Computed values

crystal & symmetry & functional & result \\
\hline
TaRh3 & P63/mmc & LDA & ΔEf -0.60 eV/atom \\
Zn3Cd2HgTe6 & P3m1 & PBEsol & Debye temperature from elastic wave velocities 180.0 K \\